When C substituting for O (C<sub>O</sub>) in zinc oxide (defect charge 0, Cs point symmetry) is calculated with RPBE at r2SCAN's lattice, the average distance between the defect C and its 4 neighbouring Zn atoms in a supercell of 72 lattice sites sampled at a single k-point is 1.974 Å.